DFT results

RuAl(110) surface carrying 12.0 adsorbed fluorine atoms per nm², with no adsorbates beforehand, removal of one surface atom as RuF5(g), 1.00 nm² slab cell; rev-vdW-DF2//r2SCAN+rVV10 (remark: not checked against measurements; a rebuilt layer, which a real surface needn't reach; an upper bound; r2SCAN+rVV10's magnetism here may be an artefact); energy cost of removal at the easiest site found, with any ligands abstracted from the surface: 13.75 eV